Computed values

* RbCoC4O4 (space group I-4): HSE06 computed minimum direct band gap 5.262 eV
* NiAg2CuSn2 (space group Immm, No. 71): MS-PBEl DOS near EF (about ±0.2 eV) 0.439 states/eV per atom
* TiV3W8 (space group P-4m2): r2SCAN calculated density 13.79 g/cm3, mean NN distance 2.750 Å, unit-cell edge length a 5.217 Å, c 7.395 Å, W-site bond length averaged over the 6 nearest neighbours 2.610 Å
* La2TiZnAs2O2 (space group P-4m2): PBEsol ΔEf -1.96 eV per atom